Computed values

[rVV10+SOC] VPt2S3Se3 [P3m1]: density of states within about 0.2 eV of the Fermi level = 0.313 states/eV per atom, largest spin moment on one atom = 1.332 μB, largest orbital moment on one atom, in size = 0.037 μB